Simulation summary

monoclinic Cd₃Ga₂SnO₈ (Cm) was studied in DFT-LDA, where its energy of formation equals -1.76 eV/atom. Within DFT (PBE), the (1 1 0) face of tetragonal YSc₃InN₅ (I4mm) (9.2 Å thick film) is found to have a theoretical band gap of 0.73 eV. monoclinic RuNiGeSi (P2₁) was studied in DFT (PBEsol), where its shortest distance between two atoms equals 2.360 Å. The (0 0 1) face of rock-salt sodium chloride (14.0 Å thick film) was studied in r2SCAN meta-GGA, where its electron affinity equals 1.08 eV. When NaCl (Fm-3m) is measured, the electron affinity is 0.5 eV. The (0001) surface of alpha-Ti (P63/mmc) (18.3 Å film) was studied in MEAM (force field), where its surface energy equals 2.14 J/m2. In the lab, Ti (P63/mmc) shows a mean surface energy of 1.7 J/m². The (1 0 0) face of rutile germanium dioxide (P4₂/mnm) (4.5 Å thick film) was studied in DFT (PBE), where its electron affinity equals 6.12 eV. Within DFT-LDA, orthorhombic SnGeSe₂ (Pmn2₁) (remark: doubtful: it includes the strain energy of another functional's geometry) is found to have an energy of formation of -0.30 eV/atom. hexagonal Si₂CGe (P6₃mc) was studied in optB88-vdW, where its density of states within about 0.2 eV of the Fermi level equals 0.165 states/eV per atom. Zn-site Al (site 3 of 4) in rhombohedral MgZn₂S₃ (R3m) (substituted fraction x = 1/16) was studied in MACE-MPA-0 (machine-learned potential), where its substitution energy equals -0.46 eV. A neutral Si vacancy in NiSi (Pmmn) (32-atom cell, Ni-rich) was studied in SevenNet-0 (machine-learned potential) (remark: doubtful: it relaxed to a cell whose proportions differ from the given one's by over 8%), where its defect formation energy equals 0.24 eV. monoclinic YB₂C₂ (C2/m) was studied in r2SCAN meta-GGA, where its lattice constant a equals 7.546 Å, its lattice constant b equals 7.546 Å and its lattice constant c equals 3.588 Å. monoclinic Ge₅Si₂C₅ (Pm) was studied in GFN1-xTB (tight binding), where its density of states within about 0.4 eV of the Fermi level equals 0.020 states/eV per atom. Within DFT (PBEsol), the (1 0 0) face of monoclinic TiGeSi (C2/c) (10.6 Å thick film) is found to have a work function of 4.29 eV. Within DFT (PBE), a neutral Al-on-Cu antisite in AuCuAl4 (I422) (24-atom cell, from the pure elements) (remark: doubtful: it includes the strain energy of another functional's geometry) is found to have a defect formation energy of 0.53 eV. CaGaN (P4/nmm) was studied in DFT (PBE) (remark: doubtful: the k-mesh, or the interpolation on it, may be too coarse), where its density of states within about 0.4 eV of the Fermi level equals 0.163 states/eV per atom. The (0 1 0) face of monoclinic Al₄P₂AsSb (Cm) (8.1 Å thick film) was studied in PET-OMAD-S+D3(BJ) (machine-learned potential), where its surface energy equals 1.01 J/m2.